Ga4MgLi2 (space group P6_3/mmc, #194), (11-20) facet | r²SCAN | surface energy: 0.78 J/m²